Calculated properties

Crystal & Space group & System & Theory & Result & expt. \\
\hline
Th$_2$CrSnN$_2$As$_2$ & P$\bar{4}$m2 & - & PBEsol & optical reflectivity at a wavelength of 589 nm 42.60 %; RI at 589 nm 3.916; optical constant k at λ = 589 nm 1.767; RI at 193 nm 1.329; optical constant k at λ = 193 nm 2.317 & - \\
Ru$_6$Al$_4$SiGe & C2/m & +0.5% uniaxial strain along [100] & r2SCAN & optical reflectivity at a wavelength of 589 nm 24.87 %; RI at 589 nm 2.331; optical constant k at λ = 589 nm 1.146; RI at 193 nm 2.607; optical constant k at λ = 193 nm 1.155 & - \\
Rh$_3$Sn$_4$ & R$\bar{3}$m & - & r2SCAN & optical reflectivity at a wavelength of 589 nm 56.36 %; RI at 589 nm 2.395; optical constant k at λ = 589 nm 3.229; RI at 193 nm 1.393; optical constant k at λ = 193 nm 2.562 & - \\
Ge$_2$SiN$_4$ & I$\bar{4}$2d & -1% uniaxial strain along [001] & G0W0+BSE & optical reflectivity at a wavelength of 589 nm 14.42 %; RI at 589 nm 2.224 & - \\
Pd$_5$PbAs & P4/mmm & -1.6% biaxial strain in the (001) plane & PBEsol & optical reflectivity at a wavelength of 589 nm 64.06 %; RI at 589 nm 2.968; optical constant k at λ = 589 nm 4.158; RI at 193 nm 1.529; optical constant k at λ = 193 nm 1.767 & - \\
Mg2Ga2O5 & P63/mmc & on the lattice of Mg2In2O5 & TASK & optical reflectivity at a wavelength of 589 nm 8.343 %; RI at 589 nm 1.812; optical constant k at λ = 589 nm 0.000; RI at 193 nm 1.844; optical constant k at λ = 193 nm 0.379 & - \\
MgAl2O4 spinel & Fd-3m & - & DSH & optical reflectivity at a wavelength of 589 nm 5.089 %; RI at 589 nm 1.583; optical constant k at λ = 589 nm 0.000; RI at 193 nm 1.672; optical constant k at λ = 193 nm 0.000 & refractive index = 1.72 (mean index) \\
BaLuCuAlO5 & P4mm & - & PBEsol & optical reflectivity at a wavelength of 589 nm 8.984 %; RI at 589 nm 1.837; optical constant k at λ = 589 nm 0.157; RI at 193 nm 2.437; optical constant k at λ = 193 nm 0.655 & - \\
V$_2$MoSi & Ama2 & - & PBEsol & optical reflectivity at a wavelength of 589 nm 61.11 %; RI at 193 nm 1.552; optical constant k at λ = 193 nm 2.484 & - \\
ZrCu$_2$Pb & P6$_3$/mmc & - & LDA & optical reflectivity at a wavelength of 589 nm 60.53 %; RI at 589 nm 4.681; optical constant k at λ = 589 nm 3.894; RI at 193 nm 1.243; optical constant k at λ = 193 nm 2.495 & - \\
Ba$_4$PbSeI$_2$ & P2/m & -4.5% biaxial strain in the (001) plane, other dimensions held & r2SCAN & optical reflectivity at a wavelength of 589 nm 22.81 %; RI at 589 nm 2.400; optical constant k at λ = 589 nm 0.937; RI at 193 nm 1.914; optical constant k at λ = 193 nm 1.357 & - \\
LaAg$_4$In & Cmmm & - & r2SCAN & optical reflectivity at a wavelength of 589 nm 63.31 %; RI at 589 nm 1.601; optical constant k at λ = 589 nm 3.269; RI at 193 nm 0.939; optical constant k at λ = 193 nm 1.719 & - \\
Zr$_2$GePTe$_2$ & P$\bar{4}$m2 & - & rSCAN & optical reflectivity at a wavelength of 589 nm 41.91 %; RI at 589 nm 3.958; optical constant k at λ = 589 nm 1.635; RI at 193 nm 1.538; optical constant k at λ = 193 nm 2.334 & - \\
Ca$_2$AlGaN$_2$ & P4mm & on the lattice of Ca2InGaN2 & r2SCAN & optical reflectivity at a wavelength of 589 nm 18.68 %; RI at 589 nm 2.205; optical constant k at λ = 589 nm 0.757; RI at 193 nm 1.234; optical constant k at λ = 193 nm 1.580 & - \\
Rh8CuNi & P4/mmm & at 16 GPa & r2SCAN & optical reflectivity at a wavelength of 589 nm 81.90 %; RI at 589 nm 2.111; RI at 193 nm 0.812; optical constant k at λ = 193 nm 2.134 & - \\
Sc$_2$CoNiZn$_2$ & Pmma & - & r2SCAN & optical reflectivity at a wavelength of 589 nm 57.41 %; RI at 589 nm 2.908; optical constant k at λ = 589 nm 3.470; RI at 193 nm 1.384; optical constant k at λ = 193 nm 1.730 & - \\